Relaxed structures from a DFT study of an adlayer of vtms on Al/Cu-terminated η2-CuAl(001) (axes b < c < a)

They can include metastable forms and reference structures, such as a clean host or a free molecule. Learned potentials proposed many of the starting structures, and made any amorphous part.

A slab (Al72C25Cu66H60Si5), relaxed in rev-vdW-DF2 with the first 96 atoms held:
228
Lattice="12.7364 0 0 -3.9308 11.6078 0 0 0 30" pbc="T T F"
Al 2.988 1.012 6
Al 9.356 1.012 6
Cu 0.957 2.48 6.026
Cu 7.325 2.48 6.026
Al 1.677 4.881 6
Al 8.045 4.881 6
Cu -0.354 6.35 6.026
Cu 6.015 6.35 6.026
Al 0.367 8.75 6
Al 6.735 8.75 6
Cu -1.664 10.219 6.026
Cu 4.704 10.219 6.026
Al 0.236 0.08 6.053
Al 6.604 0.08 6.053
Al -1.074 3.949 6.053
Al 5.294 3.949 6.053
Al -2.385 7.819 6.053
Al 3.984 7.819 6.053
Cu 3.058 3.192 7.314
Cu 9.426 3.192 7.314
Cu 1.748 7.061 7.314
Cu 8.116 7.061 7.314
Cu 0.438 10.931 7.314
Cu 6.806 10.931 7.314
Cu 5.284 1.789 7.399
Cu 11.652 1.789 7.399
Cu 3.973 5.659 7.399
Cu 10.341 5.659 7.399
Cu 2.663 9.528 7.399
Cu 9.031 9.528 7.399
Al 0.909 2.464 8.638
Al 7.277 2.464 8.638
Al -0.401 6.334 8.638
Al 5.967 6.334 8.638
Al -1.711 10.203 8.638
Al 4.657 10.203 8.638
Al 3.487 1.181 8.86
Al 9.855 1.181 8.86
Al 2.177 5.05 8.86
Al 8.545 5.05 8.86
Al 0.866 8.919 8.86
Al 7.235 8.919 8.86
Al 4.754 3.767 9.083
Al 11.123 3.767 9.083
Al 3.444 7.636 9.083
Al 9.812 7.636 9.083
Al 2.134 11.505 9.083
Al 8.502 11.505 9.083
Cu 1.69 0.572 10.321
Cu 8.059 0.572 10.321
Cu 0.38 4.442 10.321
Cu 6.748 4.442 10.321
Cu -0.93 8.311 10.321
Cu 5.438 8.311 10.321
Cu 2.605 3.039 10.406
Cu 8.974 3.039 10.406
Cu 1.295 6.908 10.406
Cu 7.663 6.908 10.406
Cu -0.015 10.777 10.406
Cu 6.353 10.777 10.406
Al 3.986 1.35 11.72
Al 10.354 1.35 11.72
Al 0.37 2.282 11.668
Al 6.738 2.282 11.668
Cu 4.707 3.75 11.694
Cu 11.075 3.75 11.694
Al 2.676 5.219 11.72
Al 9.044 5.219 11.72
Al -0.941 6.151 11.668
Al 5.427 6.151 11.668
Cu 3.397 7.62 11.694
Cu 9.765 7.62 11.694
Al 1.366 9.088 11.72
Al 7.734 9.088 11.72
Al -2.251 10.02 11.668
Al 4.117 10.02 11.668
Cu 2.086 11.489 11.694
Cu 8.455 11.489 11.694
Cu 1.75 0.593 12.982
Cu 8.119 0.593 12.982
Cu 0.44 4.462 12.982
Cu 6.808 4.462 12.982
Cu -0.87 8.331 12.982
Cu 5.498 8.331 12.982
Cu 2.666 3.059 13.067
Cu 9.034 3.059 13.067
Cu 1.355 6.928 13.067
Cu 7.723 6.928 13.067
Cu 0.045 10.798 13.067
Cu 6.413 10.798 13.067
Al 4.659 3.734 14.305
Al 11.028 3.734 14.305
Al 3.349 7.604 14.305
Al 9.717 7.604 14.305
Al 2.039 11.473 14.305
Al 8.407 11.473 14.305
Al 4.57 10.185 14.514
Al 7.258 2.424 14.612
Al 0.903 2.474 14.632
Al -0.41 6.327 14.607
Al -1.746 10.203 14.582
Al 9.828 1.132 14.682
Al 3.469 1.184 14.716
Al 8.564 4.944 14.739
Al 6.061 6.359 14.714
Al 0.84 8.912 14.704
Al 7.19 8.966 14.741
Al 2.112 5.022 14.753
Cu 4.107 5.65 15.938
Cu 11.761 1.875 15.988
Cu -1.307 8.19 16.012
Cu 2.817 9.574 16.047
Cu 1.267 0.425 16.054
Cu 5.434 1.899 16.104
Cu -0.14 4.311 16.101
Cu 6.343 4.29 16.104
Cu 10.489 5.782 16.091
Cu 4.965 8.152 16.137
Cu 9.177 9.619 16.076
Cu 7.578 0.379 16.224
Cu 8.069 5.952 16.886
Al 1.23 11.225 17.034
Cu 9.709 1.173 17.115
Al 2.655 7.289 17.065
Al 5.457 10.336 17.11
Cu 3.274 1.23 17.183
Cu 1.968 4.923 17.23
Cu 7.242 8.442 17.181
Cu 0.738 8.765 17.191
Al 10.299 3.651 17.367
Al 4.109 3.598 17.536
Al 1.123 2.553 17.579
Al 7.552 2.551 17.592
Al -1.407 10.286 17.557
Al 8.02 11.416 17.57
Al 9.612 7.666 17.705
Al -0.16 6.409 17.76
Al 5.823 6.379 17.752
C 1.506 5.033 19.233
H 3.93 6.313 19.235
H 0.972 0.12 19.346
C -0.048 0.516 19.338
C 0.131 2.032 19.272
H -0.824 2.576 19.34
C 9.483 3.842 19.254
H 7.392 4.368 19.343
C 7.988 3.441 19.385
C 4.644 4.28 19.36
H -0.61 4.63 19.369
C 4.893 5.788 19.437
C -1.91 9.614 19.42
C -2.214 8.115 19.451
H 5.545 3.721 19.634
H 9.644 4.886 19.575
C 0.082 5.479 19.552
H 2.235 5.763 19.614
H -1.323 7.495 19.626
H -2.876 10.102 19.569
H 1.471 10.251 19.553
H 7.506 0.256 19.688
H 1.776 4.061 19.67
H 3.492 1.008 19.776
H 5.687 10.928 19.817
H 10.128 3.212 19.889
H 5.43 8.856 19.941
H 5.887 0.916 20.024
H 9.736 1.072 20.011
H 0.97 8.603 19.982
H 0.75 2.379 20.117
H 3.855 3.959 20.066
H 9.819 7.87 20.264
H 7.837 9.055 20.287
C 1.001 9.645 20.343
C 6.896 0.762 20.447
C 9.947 0.112 20.506
H 7.853 6.775 20.462
H 3.82 8.438 20.564
Si -0.732 10.281 20.735
C 3.231 0.564 20.756
C 4.9 8.403 20.792
Si 7.836 11.499 20.861
Si 7.512 2.463 20.977
Si 5.423 6.609 21.049
H 2.258 0.98 21.059
H 1.675 9.68 21.212
C 8.043 9.662 21.183
H 6.783 0.081 21.305
C 7.277 6.424 21.333
H 9.325 0.033 21.407
H 3.98 0.911 21.487
H 7.546 5.371 21.495
Si -0.021 5.681 21.451
H 5.094 3.011 21.642
H 9.034 9.388 21.564
H 1.994 7.164 21.654
H 5.07 9.036 21.676
H 9.937 2.443 21.844
H 10.344 4.966 21.782
H 10.445 6.733 21.85
H 0.225 3.206 21.876
H 7.305 9.375 21.948
H 1.796 4.027 22.01
C 6.091 3.024 22.096
C -1.774 5.806 22.128
C 8.92 2.524 22.241
C 0.718 4.122 22.219
C 1.045 7.042 22.194
H 7.615 6.992 22.213
H 0.552 8.015 22.247
H 3.899 5.09 22.398
C 12.227 0.729 22.492
C -1.24 9.794 22.493
H 0.578 0.8 22.642
H 11.809 1.736 22.608
H 6.253 4.003 22.558
C 4.496 5.994 22.586
H -1.52 8.737 22.599
H 8.846 3.484 22.778
H -2.095 10.403 22.821
H 6.088 2.283 22.916
H 3.812 6.775 22.95
H 8.786 1.725 22.988
H -1.734 5.759 23.229
H 1.292 6.735 23.223
H -0.411 9.994 23.193
H 11.82 0.112 23.311
H 0.599 4.176 23.314
H 5.194 5.762 23.405

A slab (Al72C30Cu66H72Si6), relaxed in rev-vdW-DF2 with the first 96 atoms held:
246
Lattice="12.7364 0 0 -3.9308 11.6078 0 0 0 30" pbc="T T F"
Al 2.988 1.012 6
Al 9.356 1.012 6
Cu 0.957 2.48 6.026
Cu 7.325 2.48 6.026
Al 1.677 4.881 6
Al 8.045 4.881 6
Cu -0.354 6.35 6.026
Cu 6.015 6.35 6.026
Al 0.367 8.75 6
Al 6.735 8.75 6
Cu -1.664 10.219 6.026
Cu 4.704 10.219 6.026
Al 0.236 0.08 6.053
Al 6.604 0.08 6.053
Al -1.074 3.949 6.053
Al 5.294 3.949 6.053
Al -2.385 7.819 6.053
Al 3.984 7.819 6.053
Cu 3.058 3.192 7.314
Cu 9.426 3.192 7.314
Cu 1.748 7.061 7.314
Cu 8.116 7.061 7.314
Cu 0.438 10.931 7.314
Cu 6.806 10.931 7.314
Cu 5.284 1.789 7.399
Cu 11.652 1.789 7.399
Cu 3.973 5.659 7.399
Cu 10.341 5.659 7.399
Cu 2.663 9.528 7.399
Cu 9.031 9.528 7.399
Al 0.909 2.464 8.638
Al 7.277 2.464 8.638
Al -0.401 6.334 8.638
Al 5.967 6.334 8.638
Al -1.711 10.203 8.638
Al 4.657 10.203 8.638
Al 3.487 1.181 8.86
Al 9.855 1.181 8.86
Al 2.177 5.05 8.86
Al 8.545 5.05 8.86
Al 0.866 8.919 8.86
Al 7.235 8.919 8.86
Al 4.754 3.767 9.083
Al 11.123 3.767 9.083
Al 3.444 7.636 9.083
Al 9.812 7.636 9.083
Al 2.134 11.505 9.083
Al 8.502 11.505 9.083
Cu 1.69 0.572 10.321
Cu 8.059 0.572 10.321
Cu 0.38 4.442 10.321
Cu 6.748 4.442 10.321
Cu -0.93 8.311 10.321
Cu 5.438 8.311 10.321
Cu 2.605 3.039 10.406
Cu 8.974 3.039 10.406
Cu 1.295 6.908 10.406
Cu 7.663 6.908 10.406
Cu -0.015 10.777 10.406
Cu 6.353 10.777 10.406
Al 3.986 1.35 11.72
Al 10.354 1.35 11.72
Al 0.37 2.282 11.668
Al 6.738 2.282 11.668
Cu 4.707 3.75 11.694
Cu 11.075 3.75 11.694
Al 2.676 5.219 11.72
Al 9.044 5.219 11.72
Al -0.941 6.151 11.668
Al 5.427 6.151 11.668
Cu 3.397 7.62 11.694
Cu 9.765 7.62 11.694
Al 1.366 9.088 11.72
Al 7.734 9.088 11.72
Al -2.251 10.02 11.668
Al 4.117 10.02 11.668
Cu 2.086 11.489 11.694
Cu 8.455 11.489 11.694
Cu 1.75 0.593 12.982
Cu 8.119 0.593 12.982
Cu 0.44 4.462 12.982
Cu 6.808 4.462 12.982
Cu -0.87 8.331 12.982
Cu 5.498 8.331 12.982
Cu 2.666 3.059 13.067
Cu 9.034 3.059 13.067
Cu 1.355 6.928 13.067
Cu 7.723 6.928 13.067
Cu 0.045 10.798 13.067
Cu 6.413 10.798 13.067
Al 4.659 3.734 14.305
Al 11.028 3.734 14.305
Al 3.349 7.604 14.305
Al 9.717 7.604 14.305
Al 2.039 11.473 14.305
Al 8.407 11.473 14.305
Al 0.796 2.397 14.459
Al -1.829 10.135 14.508
Al 7.299 2.449 14.6
Al -0.412 6.394 14.647
Al 6.01 6.361 14.633
Al 4.642 10.169 14.583
Al 3.429 1.135 14.69
Al 9.841 1.158 14.734
Al 2.195 5.045 14.656
Al 0.814 8.958 14.745
Al 8.513 5.026 14.789
Al 7.222 8.924 14.835
Cu 5.428 1.812 15.909
Cu -0.013 4.331 15.947
Cu 7.644 0.388 16.048
Cu 11.806 1.861 16.046
Cu 6.312 4.299 16.029
Cu 2.829 9.598 16.045
Cu 1.217 0.383 16.136
Cu 10.464 5.735 16.054
Cu 4.184 5.792 16.066
Cu 5.116 8.184 16.14
Cu 9.208 9.561 16.163
Cu -1.385 8.11 16.268
Al 4.026 3.528 17.011
Cu 3.367 1.154 17.133
Al 1.357 2.649 17.133
Cu 2.076 5.128 17.053
Al -1.059 10.368 17.113
Cu 9.633 1.235 17.195
Cu 0.842 8.726 17.215
Cu 8.322 5.034 17.306
Cu 7.265 8.542 17.409
Al 7.501 2.553 17.505
Al 10.518 3.624 17.464
Al 7.716 11.261 17.459
Al 1.612 11.395 17.508
Al 3.055 7.567 17.598
Al -0.057 6.411 17.67
Al 4.851 10.216 17.69
Al 6.122 6.278 17.863
Al 9.427 7.284 17.863
H 0.483 4.355 18.685
H 0.971 1.293 18.913
H -0.362 2.499 19.029
H 2.657 5.618 18.994
H 5.524 2.662 19.105
C 9.878 1.067 19.191
C 6.446 2.061 19.172
H 5.688 4.421 19.166
C 11.155 4.407 19.247
C -0.204 5.061 19.213
C 6.091 0.592 19.315
C 7.753 5.031 19.307
H 3.02 9.977 19.303
C 10.994 0.068 19.412
H 10.384 5.166 19.445
C 3.905 8.081 19.399
C 8.133 8.309 19.429
C 4.04 9.613 19.503
H 7.018 0.066 19.551
H 2.594 0.59 19.56
H 8.904 0.726 19.555
C 0.409 1.957 19.591
H 3.51 2.106 19.644
H 10.064 2.063 19.613
C 6.262 5.255 19.62
H 4.861 7.558 19.575
H -2.512 8.782 19.612
H 1.042 9.404 19.636
H 7.89 9.368 19.562
H 8.152 4.061 19.652
H 6.619 10.714 19.714
H 2.899 4.05 19.788
H 8.373 5.792 19.8
C 9.553 7.924 19.805
H 7.372 7.67 19.895
H -0.654 9.86 19.851
C 2.636 5.1 19.975
H 6.991 2.425 20.063
H 1.095 2.641 20.088
H 11.072 3.677 20.07
C 3.264 1.185 20.193
H 3.225 7.7 20.178
C 0.35 9.957 20.294
H -2.67 10.584 20.518
Si 4.766 0.142 20.584
H 3.432 5.568 20.563
Si 12.219 0.724 20.668
Si 0.927 5.309 20.722
H 1.563 7.664 20.945
H 2.715 1.473 21.099
H -0.17 7.468 21.162
H 0.331 9.426 21.247
H 4.952 2.638 21.337
Si 4.347 10.138 21.336
C -3.273 11.037 21.316
C 0.802 7.031 21.407
H 6.519 8.871 21.361
Si 5.866 4.956 21.491
H 7.239 0.871 21.632
H 9.005 0.94 21.569
H 9.896 4.866 21.587
H -1.231 5.568 21.627
H 3.616 3.743 21.709
Si 9.816 7.406 21.655
H 8.911 10.231 21.816
C 8.154 0.338 21.901
H 7.747 3.344 21.931
C 4.677 3.549 21.87
H 10.842 2.431 21.968
H 1.264 3.139 22.048
C 10.49 5.686 22
C 6.045 9.653 21.96
H 6.722 10.513 21.977
H 5.224 7.35 22.072
H -2.582 11.473 22.054
C 11.46 1.548 22.188
C 0.9 4.158 22.231
H 7.347 7.069 22.208
H -1.281 9.349 22.167
H 2.099 9.342 22.231
C 7.383 4.277 22.392
C 4.971 0.284 22.473
H 8.223 4.961 22.485
C 5.101 6.355 22.501
H 0.942 7.077 22.497
H 3.352 8.133 22.494
C 3.155 9.208 22.473
H 4.021 6.163 22.604
H -0.076 4.093 22.726
C 8.241 7.489 22.671
C -1.82 8.565 22.701
H 10.844 0.84 22.759
H 5.386 1.231 22.83
H -0.459 1.868 22.85
H 3.945 0.204 22.875
H 4.807 3.351 22.947
H 1.599 4.625 22.947
H 1.628 11.084 22.914
H 8.196 0.298 23.004
H 8.02 8.521 22.96
H 5.958 9.283 22.993
H 10.523 5.573 23.097
H -1.086 7.969 23.262
H 7.05 4.022 23.413
H -2.469 9.066 23.435
H 5.527 6.369 23.517
H 3.32 9.591 23.494
H 8.434 6.924 23.598

A slab (Al72C30Cu66H72Si6), relaxed in rev-vdW-DF2 with the first 96 atoms held:
246
Lattice="12.7364 0 0 -3.9308 11.6078 0 0 0 30" pbc="T T F"
Al 2.988 1.012 6
Al 9.356 1.012 6
Cu 0.957 2.48 6.026
Cu 7.325 2.48 6.026
Al 1.677 4.881 6
Al 8.045 4.881 6
Cu -0.354 6.35 6.026
Cu 6.015 6.35 6.026
Al 0.367 8.75 6
Al 6.735 8.75 6
Cu -1.664 10.219 6.026
Cu 4.704 10.219 6.026
Al 0.236 0.08 6.053
Al 6.604 0.08 6.053
Al -1.074 3.949 6.053
Al 5.294 3.949 6.053
Al -2.385 7.819 6.053
Al 3.984 7.819 6.053
Cu 3.058 3.192 7.314
Cu 9.426 3.192 7.314
Cu 1.748 7.061 7.314
Cu 8.116 7.061 7.314
Cu 0.438 10.931 7.314
Cu 6.806 10.931 7.314
Cu 5.284 1.789 7.399
Cu 11.652 1.789 7.399
Cu 3.973 5.659 7.399
Cu 10.341 5.659 7.399
Cu 2.663 9.528 7.399
Cu 9.031 9.528 7.399
Al 0.909 2.464 8.638
Al 7.277 2.464 8.638
Al -0.401 6.334 8.638
Al 5.967 6.334 8.638
Al -1.711 10.203 8.638
Al 4.657 10.203 8.638
Al 3.487 1.181 8.86
Al 9.855 1.181 8.86
Al 2.177 5.05 8.86
Al 8.545 5.05 8.86
Al 0.866 8.919 8.86
Al 7.235 8.919 8.86
Al 4.754 3.767 9.083
Al 11.123 3.767 9.083
Al 3.444 7.636 9.083
Al 9.812 7.636 9.083
Al 2.134 11.505 9.083
Al 8.502 11.505 9.083
Cu 1.69 0.572 10.321
Cu 8.059 0.572 10.321
Cu 0.38 4.442 10.321
Cu 6.748 4.442 10.321
Cu -0.93 8.311 10.321
Cu 5.438 8.311 10.321
Cu 2.605 3.039 10.406
Cu 8.974 3.039 10.406
Cu 1.295 6.908 10.406
Cu 7.663 6.908 10.406
Cu -0.015 10.777 10.406
Cu 6.353 10.777 10.406
Al 3.986 1.35 11.72
Al 10.354 1.35 11.72
Al 0.37 2.282 11.668
Al 6.738 2.282 11.668
Cu 4.707 3.75 11.694
Cu 11.075 3.75 11.694
Al 2.676 5.219 11.72
Al 9.044 5.219 11.72
Al -0.941 6.151 11.668
Al 5.427 6.151 11.668
Cu 3.397 7.62 11.694
Cu 9.765 7.62 11.694
Al 1.366 9.088 11.72
Al 7.734 9.088 11.72
Al -2.251 10.02 11.668
Al 4.117 10.02 11.668
Cu 2.086 11.489 11.694
Cu 8.455 11.489 11.694
Cu 1.75 0.593 12.982
Cu 8.119 0.593 12.982
Cu 0.44 4.462 12.982
Cu 6.808 4.462 12.982
Cu -0.87 8.331 12.982
Cu 5.498 8.331 12.982
Cu 2.666 3.059 13.067
Cu 9.034 3.059 13.067
Cu 1.355 6.928 13.067
Cu 7.723 6.928 13.067
Cu 0.045 10.798 13.067
Cu 6.413 10.798 13.067
Al 4.659 3.734 14.305
Al 11.028 3.734 14.305
Al 3.349 7.604 14.305
Al 9.717 7.604 14.305
Al 2.039 11.473 14.305
Al 8.407 11.473 14.305
Al 0.786 2.408 14.461
Al -1.822 10.133 14.493
Al 7.269 2.439 14.574
Al 6.012 6.348 14.646
Al -0.417 6.394 14.639
Al 4.631 10.182 14.592
Al 3.428 1.136 14.682
Al 2.189 5.036 14.665
Al 0.819 8.958 14.739
Al 9.788 1.167 14.847
Al 8.517 5.015 14.784
Al 7.204 8.889 14.82
Cu 5.422 1.796 15.903
Cu -0.023 4.348 15.966
Cu 6.32 4.28 16.039
Cu 10.46 5.755 16.045
Cu 1.203 0.389 16.103
Cu 7.677 0.391 16.134
Cu 11.772 1.897 16.06
Cu 4.178 5.785 16.076
Cu 5.059 8.172 16.135
Cu 9.214 9.513 16.11
Cu 2.821 9.605 16.062
Cu -1.383 8.105 16.265
Al 4.02 3.524 17.004
Al 7.51 11.113 16.965
Cu 3.334 1.161 17.119
Al 1.362 2.664 17.11
Cu 2.07 5.127 17.072
Al -1.096 10.379 17.094
Cu 0.814 8.76 17.204
Cu 8.312 5.073 17.288
Cu 7.165 8.614 17.417
Cu 9.732 1.219 17.481
Al 7.437 2.52 17.541
Al 10.53 3.711 17.468
Al 1.565 11.389 17.491
Al 2.996 7.547 17.619
Al -0.023 6.432 17.7
Al 9.349 7.365 17.815
Al 4.785 10.114 17.762
Al 6.114 6.324 17.856
H 0.481 4.42 18.749
H 0.63 1.152 18.862
H -0.432 2.595 18.882
H 5.304 2.647 19.013
H 5.722 4.438 19.146
H 2.748 5.548 19.104
C 6.239 2.076 19.167
C 5.906 0.596 19.33
C 11.143 4.492 19.266
C -0.203 5.128 19.282
C 7.767 5.092 19.276
H 2.932 10 19.333
H 3.162 1.763 19.405
H 10.374 5.261 19.429
C 7.92 8.422 19.403
C 9.281 1.431 19.518
C 0.211 1.953 19.493
C 3.76 8.072 19.466
H -2.742 9.003 19.474
H 1.066 9.326 19.52
H 6.83 0.077 19.603
C 10.339 0.527 19.643
H 8.262 1.057 19.558
H 8.172 4.118 19.611
C 6.277 5.286 19.594
H 7.615 9.461 19.598
C 3.927 9.605 19.593
H 4.693 7.523 19.682
C 9.379 8.111 19.714
H -0.67 9.623 19.722
H 6.113 11.078 19.658
H 2.22 0.319 19.804
H 2.814 3.911 19.783
H 8.379 5.851 19.786
H 9.401 2.464 19.859
H 7.222 7.737 19.905
H 1.021 2.515 19.96
C 2.641 4.966 20.038
H 6.697 2.491 20.084
H 11.017 3.765 20.087
C 3.004 0.987 20.177
H 3.022 7.699 20.199
C 0.316 9.795 20.182
Si 4.563 0.021 20.54
H -3.354 10.629 20.484
Si 11.834 1.017 20.674
H 3.447 5.304 20.696
Si 0.949 5.228 20.807
H 4.226 3.119 20.988
H 2.628 1.489 21.081
H 0.316 9.239 21.121
H 1.201 7.68 21.208
C 8.93 11.208 21.3
H -1.27 5.888 21.365
H 6.517 9.254 21.41
Si 4.164 10.17 21.435
Si 5.931 4.989 21.46
H 9.887 5.151 21.616
Si 9.757 7.674 21.554
H 6.911 0.86 21.682
H 8.667 1.019 21.736
C 4.873 3.459 21.797
C 1.075 6.786 21.819
H 0.946 0.033 21.892
H 7.977 3.598 21.919
C 10.522 5.995 21.897
H -1.708 9.86 21.886
C 7.833 0.366 21.999
H 5.557 2.639 22.044
H 0.976 2.912 21.959
H 10.75 2.894 22.029
H 5.207 7.365 21.957
H 8.387 10.517 21.95
C 5.881 9.816 22.101
C 11.171 1.895 22.206
C 0.86 3.969 22.218
H 7.328 7.303 22.268
H 6.391 10.755 22.346
C 4.621 0.114 22.442
C 7.476 4.45 22.408
C 5.099 6.382 22.424
H 1.97 6.677 22.447
C -1.847 8.925 22.431
H 1.972 9.27 22.418
H 4.024 6.174 22.516
H 0.228 6.926 22.498
H 10.377 1.274 22.646
H 8.217 5.222 22.609
C 3.044 9.222 22.623
H 4.24 3.638 22.684
C 8.245 7.733 22.673
H 3.332 8.171 22.696
H -0.856 8.516 22.658
H 4.544 1.142 22.813
H -0.049 4.089 22.822
H -0.223 11.194 22.766
H 1.715 4.238 22.862
H 1.535 11.238 22.936
H 11.963 1.984 22.959
H 10.722 5.935 22.981
H 8.028 8.759 22.988
H 5.806 9.239 23.033
H 7.808 0.305 23.101
H 7.107 4.084 23.382
H 5.508 6.439 23.445
H -2.324 9.174 23.392
H 8.507 7.167 23.583
H 3.214 9.674 23.616

A slab (Al72C30Cu66H72Si6), relaxed in rev-vdW-DF2 with the first 96 atoms held:
246
Lattice="12.7364 0 0 -3.9308 11.6078 0 0 0 30" pbc="T T F"
Al 2.988 1.012 6
Al 9.356 1.012 6
Cu 0.957 2.48 6.026
Cu 7.325 2.48 6.026
Al 1.677 4.881 6
Al 8.045 4.881 6
Cu -0.354 6.35 6.026
Cu 6.015 6.35 6.026
Al 0.367 8.75 6
Al 6.735 8.75 6
Cu -1.664 10.219 6.026
Cu 4.704 10.219 6.026
Al 0.236 0.08 6.053
Al 6.604 0.08 6.053
Al -1.074 3.949 6.053
Al 5.294 3.949 6.053
Al -2.385 7.819 6.053
Al 3.984 7.819 6.053
Cu 3.058 3.192 7.314
Cu 9.426 3.192 7.314
Cu 1.748 7.061 7.314
Cu 8.116 7.061 7.314
Cu 0.438 10.931 7.314
Cu 6.806 10.931 7.314
Cu 5.284 1.789 7.399
Cu 11.652 1.789 7.399
Cu 3.973 5.659 7.399
Cu 10.341 5.659 7.399
Cu 2.663 9.528 7.399
Cu 9.031 9.528 7.399
Al 0.909 2.464 8.638
Al 7.277 2.464 8.638
Al -0.401 6.334 8.638
Al 5.967 6.334 8.638
Al -1.711 10.203 8.638
Al 4.657 10.203 8.638
Al 3.487 1.181 8.86
Al 9.855 1.181 8.86
Al 2.177 5.05 8.86
Al 8.545 5.05 8.86
Al 0.866 8.919 8.86
Al 7.235 8.919 8.86
Al 4.754 3.767 9.083
Al 11.123 3.767 9.083
Al 3.444 7.636 9.083
Al 9.812 7.636 9.083
Al 2.134 11.505 9.083
Al 8.502 11.505 9.083
Cu 1.69 0.572 10.321
Cu 8.059 0.572 10.321
Cu 0.38 4.442 10.321
Cu 6.748 4.442 10.321
Cu -0.93 8.311 10.321
Cu 5.438 8.311 10.321
Cu 2.605 3.039 10.406
Cu 8.974 3.039 10.406
Cu 1.295 6.908 10.406
Cu 7.663 6.908 10.406
Cu -0.015 10.777 10.406
Cu 6.353 10.777 10.406
Al 3.986 1.35 11.72
Al 10.354 1.35 11.72
Al 0.37 2.282 11.668
Al 6.738 2.282 11.668
Cu 4.707 3.75 11.694
Cu 11.075 3.75 11.694
Al 2.676 5.219 11.72
Al 9.044 5.219 11.72
Al -0.941 6.151 11.668
Al 5.427 6.151 11.668
Cu 3.397 7.62 11.694
Cu 9.765 7.62 11.694
Al 1.366 9.088 11.72
Al 7.734 9.088 11.72
Al -2.251 10.02 11.668
Al 4.117 10.02 11.668
Cu 2.086 11.489 11.694
Cu 8.455 11.489 11.694
Cu 1.75 0.593 12.982
Cu 8.119 0.593 12.982
Cu 0.44 4.462 12.982
Cu 6.808 4.462 12.982
Cu -0.87 8.331 12.982
Cu 5.498 8.331 12.982
Cu 2.666 3.059 13.067
Cu 9.034 3.059 13.067
Cu 1.355 6.928 13.067
Cu 7.723 6.928 13.067
Cu 0.045 10.798 13.067
Cu 6.413 10.798 13.067
Al 4.659 3.734 14.305
Al 11.028 3.734 14.305
Al 3.349 7.604 14.305
Al 9.717 7.604 14.305
Al 2.039 11.473 14.305
Al 8.407 11.473 14.305
Al -1.827 10.143 14.468
Al 0.935 2.449 14.648
Al 7.269 2.435 14.624
Al -0.417 6.321 14.618
Al 6.011 6.334 14.632
Al 4.6 10.223 14.554
Al 9.841 1.183 14.712
Al 2.161 5.047 14.712
Al 0.824 8.94 14.736
Al 7.24 8.924 14.725
Al 3.406 1.067 14.806
Al 8.501 5.011 14.765
Cu 5.367 1.8 15.996
Cu 6.295 4.268 16.029
Cu 10.441 5.712 16.017
Cu 5.081 8.207 15.97
Cu 1.19 0.402 16.13
Cu 7.597 0.423 16.107
Cu 11.831 1.893 16.105
Cu 0.011 4.279 16.086
Cu 4.143 5.804 16.053
Cu -1.342 8.12 16.145
Cu 9.248 9.522 16.092
Cu 2.828 9.632 16.06
Al 7.585 11.168 16.947
Al 3.871 3.563 17.003
Al -1.014 10.371 17.041
Cu 9.651 1.277 17.162
Cu 2.024 5.271 17.187
Cu 7.199 8.55 17.18
Cu 0.885 8.645 17.192
Cu 8.361 4.954 17.261
Cu 3.192 1.223 17.357
Al 10.562 3.638 17.527
Al 5.016 10.315 17.478
Al 7.457 2.514 17.613
Al -0.232 6.313 17.572
Al 3.216 7.664 17.642
Al 1.533 11.327 17.647
Al 6.102 6.334 17.689
Al 9.391 7.369 17.714
Al 1.271 2.823 17.903
H 5.708 4.388 18.931
H 5.302 2.449 18.992
C 7.672 8.108 19.147
C 6.277 1.986 19.206
C 7.738 4.95 19.213
C 2.293 1.178 19.293
C 11.28 4.292 19.307
H 2.301 5.929 19.289
H 7.793 10.948 19.276
H 2.125 0.097 19.397
H 7.115 0.067 19.352
C 6.099 0.471 19.428
C 6.245 5.247 19.384
C -1.018 5.742 19.373
H -1.909 6.388 19.44
C 4.247 8.233 19.361
H 0.752 8.666 19.353
H 7.118 9.031 19.358
C 4.6 9.727 19.374
H 0.183 1.455 19.509
H 5.112 7.577 19.531
H 9.57 9.083 19.485
H 3.623 10.209 19.494
H 9.63 1.425 19.601
H -0.646 3.607 19.584
H 8.38 5.727 19.645
H 7.102 7.286 19.589
C 9.124 8.073 19.601
H -1 8.498 19.643
H 8.066 4.005 19.683
H 3.24 1.464 19.762
C 1.11 2.024 19.753
H 3.779 3.8 19.829
H 10.444 4.099 20.001
H 6.659 2.493 20.11
C -0.009 8.342 20.095
H 3.55 7.992 20.176
C 1.871 5.768 20.296
C 7.497 10.906 20.342
H 1.742 4.68 20.4
C 9.152 0.971 20.493
H 8.103 1.257 20.498
Si 0.191 6.524 20.587
Si 5.636 10.742 20.637
H 11.679 0.278 20.763
H 8.134 10.162 20.825
C 4.191 3.737 20.85
H 0.088 9.024 20.941
H 2.167 9.03 20.885
H 4.61 2.733 20.985
H 2.613 6.097 21.029
H -0.78 10.936 21.036
Si 5.504 5.048 21.155
Si 1.691 11.52 21.205
H 9.612 1.434 21.38
H 11.056 2.527 21.412
H 3.361 3.854 21.538
H 9.004 5.057 21.49
Si 9.264 7.581 21.465
H 10.695 5.525 21.614
Si 0.809 2.19 21.674
H 6.731 7.728 21.689
C 2.306 9.789 21.657
H -2.893 11.29 21.672
C -0.119 11.511 21.692
H 3.411 0.92 21.775
H 4.346 7.312 21.762
C 9.684 5.802 21.909
H 3.36 9.78 21.936
H 7.409 3.564 22.025
H -0.918 3.985 22.034
C -0.887 2.893 22.068
C 4.69 6.391 22.244
H -1.295 8.75 22.234
C 7.618 7.941 22.295
C 0.792 0.446 22.414
C 6.74 4.35 22.398
H 7.372 1.302 22.509
C 0.137 6.42 22.486
C -2.342 8.659 22.523
H 1.734 9.47 22.545
C 5.469 10.415 22.506
C 6.322 0.997 22.592
H 7.582 8.998 22.579
H -2.762 9.665 22.615
H 5.718 1.901 22.734
H 3.819 5.919 22.729
H -0.172 11.061 22.698
H 12.537 0.213 22.83
H 2.011 4.167 22.845
H 7.352 5.15 22.827
H 0.375 5.41 22.842
H 0.953 7.082 22.828
H 5.319 9.369 22.799
H 4.652 11.014 22.929
C 1.889 3.084 22.959
H 9.627 5.725 23.009
H -0.783 6.743 22.977
H 5.378 6.676 23.05
H 6.4 10.765 22.984
H 2.875 2.627 23.117
H 11.612 2.586 23.102
H 1.525 0.37 23.23
H 6.149 3.924 23.225
H 7.543 7.359 23.227
H 6.225 0.4 23.516
H -2.371 8.215 23.533
H 1.31 2.923 23.887
